Calculated properties

crystal  symmetry  case  method  remark  result
YAl3N4  Cm  interstitial Ru, an ordered alloy  r2SCAN with HSE06 band edges  a lower state may be missing; a further charge may be stable; the guest may have taken a host atom's site  most positive stable charge state 4 e
180° domain boundary on (21$\bar{3}$0) in wurtzite CuBr  -  IDB* domain wall, kink-to-kink distance 2½ cells, elementary step carried by the kinks already present  DFT-PBEsol  not checked against measurements  areal energy density of the domain wall -9 mJ/m²; DW migration barrier (whole wall, one step) 45.8 mJ/m²; difference in polarization between the domains on either side of the wall 60.4 μC/cm²